Simulation summary

gallium nitride (GaN), Au substituting for Ga, charge +1, spin 3/2, about C3v symmetry, nucleus: Ga with 4 N at 1.93 to 1.96 Å, 3.25 Å from the atom with the most spin, mean of 3 alike by DD-PBE0 on HSE06 geometries (remark: the isotropic part lacks core polarization) -> isotropic ⁶⁹Ga hyperfine coupling a -15.7 MHz, axial ⁶⁹Ga hyperfine coupling b (A∥ = a + 2b) 0.92 MHz
gallium arsenide (GaAs), defect pair of a Ga-on-As antisite defect and Te substituting for As, charge 0, spin 1/2, about Cs symmetry, nucleus: Ga with 3 As at 2.45 to 2.47 Å and 1 Ga at 2.56 Å, 2.56 Å from the atom with the most spin by r2SCAN on HSE06 geometries (remark: the isotropic part lacks core polarization; in a test radical the isotropic part was over 25% off the all-electron value) -> isotropic ⁶⁹Ga hyperfine coupling a 394 MHz, axial ⁶⁹Ga hyperfine coupling b (A∥ = a + 2b) 66.9 MHz
β-gallium oxide in C2/m, no. 12, defect pair of Fe substituting for Ga and Zn substituting for Ga, charge -1, spin 5/2, on the Ga site with 4 O at a mean 1.84 Å and the Ga site with 6 O at a mean 2.00 Å, about C1 symmetry, nucleus: Ga with 6 O at 1.89 to 2.09 Å, 3.02 Å from the atom with the most spin by PBEsol on HSE06 geometries (remark: the isotropic part lacks core polarization) -> isotropic ⁶⁹Ga hyperfine coupling a 13.8 MHz, axial ⁶⁹Ga hyperfine coupling b (A∥ = a + 2b) 0.99 MHz